ordered Rb0.5Na1.5CuP in Pm was studied in r²SCAN, where its Rb 4p electron count per atom (filled states) equals 6.0, its centre of gravity of the occupied Rb 4p states with respect to the top of the valence band equals -11.77 eV, its Cu 3d electron count per atom (filled states) equals 9.8, its centre of gravity of the occupied Cu 3d states with respect to the top of the valence band equals -2.37 eV, its P 3p electron count per atom (filled states) equals 4.6 and its centre of gravity of the occupied P 3p states with respect to the top of the valence band equals -1.89 eV.
elpasolite Cs2NaCeBr6 was studied in r2SCAN+U, where its Cs 5p electron count per atom (filled states) equals 6.0, its centre of gravity of the occupied Cs 5p states with respect to the top of the valence band equals -8.14 eV, its Ce 5d electron count per atom (filled states) equals 1.7, its Ce 4f electron count per atom (filled states) equals 1.2, its centre of gravity of the occupied Ce 4f states with respect to the top of the valence band equals -0.17 eV and its Br 4p electron count per atom (filled states) equals 5.6.
RbLi6TaO6 in R-3m was studied in r²SCAN, where its Rb 4p electron count per atom (filled states) equals 5.9, its centre of gravity of the occupied Rb 4p states with respect to the top of the valence band equals -9.87 eV, its Ta 5d electron count per atom (filled states) equals 2.4, its centre of gravity of the occupied Ta 5d states with respect to the top of the valence band equals -3.20 eV, its O 2p electron count per atom (filled states) equals 5.3 and its centre of gravity of the occupied O 2p states with respect to the top of the valence band equals -1.70 eV.
Within r2SCAN+rVV10, K3Na2TlBr6 in C2/m is found to have a K 3p electron count per atom (filled states) of 6.0, a centre of gravity of the occupied K 3p states with respect to the top of the valence band of -12.40 eV, a Tl 6s electron count per atom (filled states) of 1.9, a centre of gravity of the occupied Tl 6s states with respect to the top of the valence band of -3.28 eV, a Tl 6p electron count per atom (filled states) of 0.9 and a Br 4p electron count per atom (filled states) of 5.7.
Within r²SCAN, Y3Pd4Ge4 in Immm is found to have an Y 4d electron count per atom (filled states) of 1.9, a mean energy of the filled yttrium 4d states measured from the Fermi level of -2.47 eV, a Pd 4d electron count per atom (filled states) of 9.3, a mean energy of the filled palladium 4d states measured from the Fermi level of -3.63 eV, a Ge 4s electron count per atom (filled states) of 1.4 and a mean energy of the filled germanium 4s states measured from the Fermi level of -9.12 eV.
FeCoNi2 in I4/mmm was studied in r²SCAN, where its Fe 3d electron count per atom (filled states) equals 6.7, its mean energy of the filled iron 3d states measured from the Fermi level equals -3.22 eV, its Co 3d electron count per atom (filled states) equals 7.8, its mean energy of the filled cobalt 3d states measured from the Fermi level equals -2.59 eV, its Ni 3d electron count per atom (filled states) equals 8.8 and its mean energy of the filled nickel 3d states measured from the Fermi level equals -2.27 eV.
double perovskite Sr2CaIrO6 was studied in r²SCAN, where its Ir 5d electron count per atom (filled states) equals 6.0, its centre of gravity of the occupied Ir 5d states with respect to the top of the valence band equals -5.07 eV, its O 2p electron count per atom (filled states) equals 5.1 and its centre of gravity of the occupied O 2p states with respect to the top of the valence band equals -2.57 eV.
Zr2CuAuGa2 in P3m1 was studied in r²SCAN, where its Zr 4d electron count per atom (filled states) equals 3.1, its mean energy of the filled zirconium 4d states measured from the Fermi level equals -2.28 eV, its Cu 3d electron count per atom (filled states) equals 9.6, its mean energy of the filled copper 3d states measured from the Fermi level equals -3.41 eV, its Au 5d electron count per atom (filled states) equals 9.4 and its mean energy of the filled gold 5d states measured from the Fermi level equals -5.64 eV.
Within r²SCAN, Y4Rh3Au in P4/mmm is found to have an Y 4d electron count per atom (filled states) of 2.0, a mean energy of the filled yttrium 4d states measured from the Fermi level of -2.51 eV, a Rh 4d electron count per atom (filled states) of 8.4, a mean energy of the filled rhodium 4d states measured from the Fermi level of -2.50 eV, an Au 5d electron count per atom (filled states) of 9.6 and a mean energy of the filled gold 5d states measured from the Fermi level of -5.00 eV.
Within r2SCAN+rVV10, Ba2BiSbS5 in Cmc21 is found to have a Ba 5p electron count per atom (filled states) of 6.0, a centre of gravity of the occupied Ba 5p states with respect to the top of the valence band of -13.32 eV, a Bi 6s electron count per atom (filled states) of 2.0, a centre of gravity of the occupied Bi 6s states with respect to the top of the valence band of -11.07 eV, a Bi 6p electron count per atom (filled states) of 2.2 and a Sb 5s electron count per atom (filled states) of 1.9.
CeCuSn in P63/mmc was studied in r²SCAN, where its Sn 5s electron count per atom (filled states) equals 1.4, its mean energy of the filled tin 5s states measured from the Fermi level equals -7.57 eV, its Sn 5p electron count per atom (filled states) equals 3.3 and its mean energy of the filled tin 5p states measured from the Fermi level equals -2.07 eV.
Within r2SCAN+U, Sr5Ca3Mn7FeO24 in Cm is found to have a Mn 3d electron count per atom (filled states) of 4.8, a mean energy of the filled manganese 3d states measured from the Fermi level of -4.22 eV, a Fe 3d electron count per atom (filled states) of 5.6, a mean energy of the filled iron 3d states measured from the Fermi level of -5.75 eV, an O 2p electron count per atom (filled states) of 5.1 and a mean energy of the filled oxygen 2p states measured from the Fermi level of -2.49 eV.
Cs2RbRhCl6 in Fm-3m was studied in r2SCAN+rVV10, where its Cs 5p electron count per atom (filled states) equals 6.0, its centre of gravity of the occupied Cs 5p states with respect to the top of the valence band equals -6.99 eV, its Rb 4p electron count per atom (filled states) equals 6.0, its centre of gravity of the occupied Rb 4p states with respect to the top of the valence band equals -9.61 eV, its Rh 4d electron count per atom (filled states) equals 7.6 and its centre of gravity of the occupied Rh 4d states with respect to the top of the valence band equals -1.90 eV.
La2CuZrO6 in P21/m was studied in r2SCAN+U, where its Zr 4d electron count per atom (filled states) equals 1.7, its centre of gravity of the occupied Zr 4d states with respect to the top of the valence band equals -3.49 eV, its O 2p electron count per atom (filled states) equals 4.9 and its centre of gravity of the occupied O 2p states with respect to the top of the valence band equals -2.39 eV.
V2O3F3 in P1 was studied in r2SCAN+U, where its V 3d electron count per atom (filled states) equals 2.8, its centre of gravity of the occupied V 3d states with respect to the top of the valence band equals -4.18 eV, its O 2p electron count per atom (filled states) equals 4.6, its centre of gravity of the occupied O 2p states with respect to the top of the valence band equals -3.58 eV, its F 2p electron count per atom (filled states) equals 5.6 and its centre of gravity of the occupied F 2p states with respect to the top of the valence band equals -4.68 eV.
Ni2VSn in C2/m was studied in r²SCAN, where its Sn 5p electron count per atom (filled states) equals 3.3 and its mean energy of the filled tin 5p states measured from the Fermi level equals -4.41 eV.
Within r²SCAN, AcPd4H6 in P1 is found to have a H 1s electron count per atom (filled states) of 1.1 and a mean energy of the filled hydrogen 1s states measured from the Fermi level of -6.27 eV.
Within r²SCAN, Pt6Cu5Si in Immm is found to have a Pt 5d electron count per atom (filled states) of 9.1, a mean energy of the filled platinum 5d states measured from the Fermi level of -3.38 eV, a Cu 3d electron count per atom (filled states) of 9.7, a mean energy of the filled copper 3d states measured from the Fermi level of -2.36 eV, a Si 3p electron count per atom (filled states) of 2.8 and a mean energy of the filled silicon 3p states measured from the Fermi level of -5.55 eV.
Nb3Pt4Ga2 in C2/m was studied in r²SCAN, where its Nb 4d electron count per atom (filled states) equals 4.2, its mean energy of the filled niobium 4d states measured from the Fermi level equals -2.94 eV, its Pt 5d electron count per atom (filled states) equals 8.9, its mean energy of the filled platinum 5d states measured from the Fermi level equals -4.22 eV, its Ga 4s electron count per atom (filled states) equals 1.1 and its mean energy of the filled gallium 4s states measured from the Fermi level equals -8.04 eV.
Within r²SCAN, RuPdPt6 in P4/mmm is found to have a Ru 4d electron count per atom (filled states) of 7.0, a mean energy of the filled ruthenium 4d states measured from the Fermi level of -3.22 eV, a Pd 4d electron count per atom (filled states) of 9.2, a mean energy of the filled palladium 4d states measured from the Fermi level of -2.83 eV, a Pt 5d electron count per atom (filled states) of 8.9 and a mean energy of the filled platinum 5d states measured from the Fermi level of -3.54 eV.
CeBeSc2N4 in Cmcm was studied in r²SCAN, where its Ce 5d electron count per atom (filled states) equals 1.6, its centre of gravity of the occupied Ce 5d states with respect to the top of the valence band equals -3.08 eV, its Ce 4f electron count per atom (filled states) equals 0.9, its centre of gravity of the occupied Ce 4f states with respect to the top of the valence band equals -1.68 eV, its Sc 3d electron count per atom (filled states) equals 1.4 and its centre of gravity of the occupied Sc 3d states with respect to the top of the valence band equals -2.51 eV.
Rb3LiCd2F9 in P-3m1 was studied in r²SCAN, where its Rb 4p electron count per atom (filled states) equals 6.0, its mean energy of the filled rubidium 4p states measured from the Fermi level equals -7.37 eV, its Cd 4d electron count per atom (filled states) equals 9.8, its mean energy of the filled cadmium 4d states measured from the Fermi level equals -5.53 eV, its F 2p electron count per atom (filled states) equals 5.7 and its mean energy of the filled fluorine 2p states measured from the Fermi level equals -1.62 eV.
Within r²SCAN, LiSrPd in P4/nmm is found to have a Pd 4d electron count per atom (filled states) of 9.8 and a mean energy of the filled palladium 4d states measured from the Fermi level of -2.58 eV.
Within r²SCAN, Ti3Si in Cmcm is found to have a Ti 3d electron count per atom (filled states) of 3.0, a mean energy of the filled titanium 3d states measured from the Fermi level of -1.44 eV, a Si 3p electron count per atom (filled states) of 3.3 and a mean energy of the filled silicon 3p states measured from the Fermi level of -3.31 eV.